Simulation summary

A7 elemental antimony by PBE (remark: doubtful) → density of states within about 0.2 eV of the Fermi level 0.062 states/eV per atom
phenacite-type trigermanium tetranitride by PBE → formation energy 0.0 eV/atom; vs measured: Ge3N4 (phase not stated): formation enthalpy -68.2 kJ/mol (298 K)
1T-platinum(IV) selenide by PBE+D3(BJ) → formation energy -0.4 eV/atom
Mn$_2$CoPdSb$_2$ [R3m, #160] by PBE → volume 18 Å³/atom